Simulation summary

| Compound | Space group | Theory | Magnetic moment [μB per atom] |
|---|---|---|---|
| KMnAuS2 | Cmme | r2SCAN+rVV10 | 0.00 |
| YNi4Cu | P-6m2 | r²SCAN | 0.21 |
| CaCoN3 | Pmma | r²SCAN | 0.00 |
| Sr2FeTcO6 | I4/m | r2SCAN+U | 0.30 |
| CoIr4Ga3 | I4/mmm | r²SCAN | 0.31 |
| Y5Fe2B6 | R-3m | r²SCAN | 0.00 |
| RbMgRuBr6 | P312 | r2SCAN+rVV10 | 0.11 |
| Ti6Co2Zn | Immm | r²SCAN | 0.00 |